Calculated properties

r2SCAN shifted to the HSE06 gap gives Sm2(CN2)3 (space group C2/m) a refractive index n along [010] at λ = 589 nm of 1.81, a real part of the refractive index at 589 nm with the electric field 4° off the a axis of 1.86 and a refractive index at 589 nm nearly normal to the ab plane of 2.64.
r2SCAN+U shifted to the HSE06 gap gives Li2CaUCl8 (space group P-1) a 589 nm refractive index along an indicatrix axis inclined at 39° to b of 1.66, a refractive index n for 589 nm light polarised at 17° to the c axis of 1.71 and a real part of the refractive index at 589 nm with the electric field 36° off the a axis of 1.72.
r2SCAN shifted to the HSE06 gap predicts that PdPtS2 (space group Pmna) has a n (E ∥ a, λ = 589 nm) of 4.98, a refractive index n along [010] at λ = 589 nm of 3.57 and a RI at 589 nm (along c) of 3.49.
r2SCAN+U shifted to the HSE06 gap gives titanium(III) phosphate (space group Pnma) a n (E ∥ a, λ = 589 nm) of 1.84, a refractive index n along [010] at λ = 589 nm of 1.77 and a RI at 589 nm (along c) of 1.86.
r2SCAN+rVV10 shifted to the HSE06 gap predicts that sodium strontium plutonium telluride (NaSr2PuTe4) (space group P2/m) has a refractive index n for 589 nm light polarised at 53° to the c axis of 2.56, a refractive index n along [010] at λ = 589 nm of 2.71 and a real part of the refractive index at 589 nm with the electric field 34° off the a axis of 2.78.
r2SCAN+rVV10 shifted to the HSE06 gap gives (NH4)2C8O4F4 (space group C2/m) a refractive index n for 589 nm light polarised at 5° to the c axis of 1.52, a n (λ = 589 nm, E nearly ⊥ bc) of 1.83 and a refractive index n along [010] at λ = 589 nm of 1.86.
r2SCAN shifted to the HSE06 gap predicts that Rb3TeF8 (space group I-42m) has an ordinary refractive index at 589 nm of 1.40 and a RI at 589 nm (along c) of 1.27.
r2SCAN+rVV10 shifted to the HSE06 gap predicts that β-tellurium monoiodide has a RI at 589 nm (along c) of 3.90, a refractive index at 589 nm normal to the bc plane of 5.03 and a refractive index n along [010] at λ = 589 nm of 5.71.
r2SCAN shifted to the HSE06 gap predicts that SrTiSiO5 (space group C2/c) has a refractive index at 589 nm normal to the bc plane of 1.92, a refractive index n along [010] at λ = 589 nm of 1.94 and a RI at 589 nm (along c) of 2.12.
r2SCAN+U shifted to the HSE06 gap predicts that Ni3Fe4(PO4)6 (space group P-1) has a real part of the refractive index at 589 nm with the electric field 54° off the a axis of 1.87, a 589 nm refractive index along an indicatrix axis inclined at 27° to b of 1.90 and a refractive index n for 589 nm light polarised at 27° to the c axis of 1.93.
r2SCAN shifted to the HSE06 gap + spin-orbit coupling predicts that the Ba-Sr-Bi compound Ba2SrBi2 (space group Cmc21) has a n (E ∥ a, λ = 589 nm) of 3.54, a refractive index n along [010] at λ = 589 nm of 3.98 and a RI at 589 nm (along c) of 3.74.
r2SCAN shifted to the HSE06 gap predicts that yttrium iridium oxide (YIr2O6) (space group P-31m) has an ordinary refractive index at 589 nm of 0.82 and a RI at 589 nm (along c) of 1.92.